First-principles data

Q: What does LDA give for KInCl4 (I-4, No. 82)?
A: The lowest zone-center optical phonon frequency (negative if imaginary) is -49.84 1/cm.